{"compound": "TaWN2", "space_group": "P3m1", "system": "(11-20) surface, 6.1 Å film", "method": "PBEsol", "conduction band minimum below the vacuum level [eV]": 3.91}
{"compound": "Si2CGe", "space_group": "P3m1", "system": "(11-20) surface, 3.4 Å thick film", "method": "LDA", "conduction band minimum below the vacuum level [eV]": 4.38}
{"compound": "InP", "system": "(110) film, about 8 Å thick, with As for the outermost P", "method": "r2SCAN", "conduction band minimum below the vacuum level [eV]": 3.78}
{"compound": "hexagonal CdTe", "system": "(10-10) surface, 15.9 Å thick film", "method": "PBEsol", "conduction band minimum below the vacuum level [eV]": 4.15, "experiment": "CdTe (F-43m): electron affinity = 4.28 eV (p-type)"}
{"compound": "Si", "space_group": "C2/m", "system": "(100) surface, 10.4 Å film, hydrogen-capped", "method": "r2SCAN", "conduction band minimum below the vacuum level [eV]": 3.65}
{"compound": "ordered GeS0.5Se0.5", "space_group": "Pmc21", "system": "nanosheet, 3-layer", "method": "rev-vdW-DF2", "remark": "doubtful", "conduction band minimum below the vacuum level [eV]": 3.68}
{"compound": "Sn3ZnO4", "system": "nanosheet", "method": "r2SCAN", "remark": "doubtful", "conduction band minimum below the vacuum level [eV]": 2.21}
{"compound": "ordered Sn0.5Ge0.5O2", "space_group": "P-421m", "system": "(100) surface, 4.7 Å thick film", "method": "PBE+D3(BJ)", "conduction band minimum below the vacuum level [eV]": 5.91}
{"compound": "Bi2Te2Se", "system": "sheet", "method": "PBE", "conduction band minimum below the vacuum level [eV]": 4.61}
{"compound": "CuPt-ordered In0.5Ga0.5Sb", "system": "(11-20) surface, 8.9 Å thick film", "method": "PBE", "conduction band minimum below the vacuum level [eV]": 3.89}
{"compound": "matlockite-type CaHBr", "system": "nanosheet, 1-layer-thick film", "method": "PBE+D3", "conduction band minimum below the vacuum level [eV]": 2.62}
{"compound": "B2NP", "space_group": "R3m", "system": "(11-20) surface, 5.8 Å thick film", "method": "PBEsol", "conduction band minimum below the vacuum level [eV]": 4.27}